Calculated properties

compound & system & theory & result \\
\hline
oxidative addition reaction Pt(CH$_{3}$)$_{2}$ + CH$_{3}$CH$_{2}$I → Pt(C$_{2}$H$_{5}$)(CH$_{3}$)$_{2}$I in the gas phase & - & ωB97X-D3(BJ) & Hirshfeld charge on Pt in the product 0.46 e \\
the gas-phase insertion Pt(CH3)2(cod) + SiF2 → Pt(SiF2CH3)(CH3)(cod) & cod: 1,5-cyclooctadiene & ωB97X-D3(BJ) & Hirshfeld charge on Pt in the product 0.24 e; Hirshfeld charge on Si in the product 0.33 e \\